First-principles data

RuMoSi in Pnma, #62
functional: HSE06 hybrid DFT
DOS within ~0.4 eV of E_F: 0.443 states/eV per atom

Be2CsI5 in C2, #5
functional: AM05
calculated band-gap energy: 4.07 eV

Fe3Al2Si in P-3m1
functional: r2SCAN meta-GGA
DOS within ~0.2 eV of E_F: 0.763 states/eV per atom

NbKS2 in P-6m2, #187
functional: HSE06 hybrid DFT
a-axis lattice constant: 3.437 Å
lattice parameter c: 7.763 Å
crystallographic density D_x: 4.100 g/cm^3
mean nearest-neighbor separation: 2.648 Å

FeSn in C2/m, spins alternating (010) planes
functional: GGA-PBEsol
magnetic moment: 0.00 μB per atom

InNbTaC in P-3m1, #164
functional: r2SCAN+SOC
DOS within ~0.2 eV of E_F: 0.417 states/eV per atom

HfK2PoO6 in Fm-3m, #225
functional: GGA-PBEsol
lowest ω_opt(Γ) (< 0 if imaginary): 68.21 cm⁻¹
birefringence (n_e − n_o): 0.000

Au4AgBa2Sb3 in P-4m2, #115, uniaxial [110] strain of +0.75%
functional: r2SCAN meta-GGA
a-axis lattice constant: 4.862 Å
lattice parameter c: 11.02 Å
crystallographic density D_x: 9.792 g/cm^3
mean nearest-neighbor separation: 2.932 Å
shortest bond length from Ag to its first coordination sphere: 2.789 Å
distance from Ag to its farthest first-shell neighbor: 2.789 Å